Calculated properties

Within r²SCAN+D4, the (110) surface plane of Ag2O3 (Fdd2) (16.2 Å film) is found to have an EA of 6.07 eV.
Within PET-OMAD-S (machine-learned potential), the (11-20) surface plane of Zr2GaC (R-3m) (8.2 Å film) is found to have a surface energy per unit area of 2.26 J m-2.
Within DFT-LDA, P at the C position in gamma-MoC (1 in 18) is found to have an average DOS within approximately ±0.4 eV of the Fermi level of 0.230 states/eV per atom.
Within BEEF-vdW, P at the Sb position (next to 2 Y and 4 Zr) in Y2ZrSb3 (I4/mmm) (1 in 15) is found to have a substitutional energy of -1.40 eV.
Within HSE06 hybrid DFT, Ta substituting for Zr in Zr2Co3Si4 (P21/c) (1 in 8) is found to have a substitutional energy of 0.82 eV.
The (110) surface plane of Rh3Ni (Pmmm) (6.5 Å film) was studied in r2SCAN meta-GGA, where its net magnetization equals 0.79 μB/atom.
A neutral Ca vacancy (18-fold site) in CaPt5Sb (P-1) (42-atom cell, from the pure elements) was studied in MACE-MPA-0 (machine-learned potential), where its defect formation enthalpy ΔHf equals 4.09 eV.
Within SG4, Pt4CuAl3 (Fmmm) is found to have an average DOS within approximately ±0.2 eV of the Fermi level of 0.208 states/eV per atom.